{"formula": "Al(C2H5)3* on acac-precovered NiAl(110) (mixed Al–Ni termination, 1.2 acac ligands/nm²)", "case": "1.64 nm² cell, acac: acetylacetonate", "xc": "rev-vdW-DF2", "d_min(Al–Ni), adsorbate Al to surface Ni [angstrom]": 2.42, "shortest bond from adsorbate Al to surface Al [angstrom]": 2.84, "d_min(C–Al), adsorbate C to surface Al [angstrom]": 2.15, "maximum Al-C bond length within the adsorbate [angstrom]": 2.40, "r(C–C) within the adsorbate [angstrom]": 1.53}